{"formula": "tetragonal TaRe₂B", "sg": "I-4, #82", "xc": "r²SCAN", "V/N [A^3/atom]": 13.2}
{"formula": "Li12MgZn12Ga4Ge16", "sg": "I-43m", "xc": "r²SCAN", "formation energy from the elements [eV/atom]": -0.13}
{"formula": "pyrochlore lutetium titanate", "xc": "HSE06", "remark": "without LO-TO splitting", "highest optical phonon frequency at Γ [cm-1]": 815}
{"formula": "Hf5Al6C9", "sg": "P-3m1", "xc": "r²SCAN", "magnetization M [μB/atom]": 0.00}
{"formula": "cubic nickel dioxide", "sg": "Fd-3m, #227", "xc": "r2SCAN+U", "αV/3 (r2SCAN+U, full QHA, 300 K) [×10⁻⁶ K⁻¹]": 4.8, "percentage of the positive CTE contribution offset by negative-Grüneisen modes at 300 K (r2SCAN+U) [%]": 0.00}
{"formula": "cubic La₄BiSe₃", "sg": "Pm-3m, #221", "xc": "r2SCAN+rVV10", "lowest plasma energy ħω_p over all polarisations [eV]": 4.26, "second-highest principal plasma energy divided by the highest": 1, "solar absorptivity of a planar surface [%]": 56, "visible light transmission (VLT) at 200 nm film thickness [%]": 1, "plasmonic figure of merit −ε′/ε″ at 555 nm": 0.00, "reflectivity at 555 nm [%]": 24}
{"formula": "orthorhombic Cr₅C₄N (051)", "sg": "Amm2, #38", "case": "no spin", "xc": "GGA-PBEsol", "surface energy σ [J/m2]": 3.79}
{"formula": "triclinic TiSnF₆ (101)", "sg": "P1, #1", "xc": "r²SCAN", "surface energy σ [J/m2]": 0.28}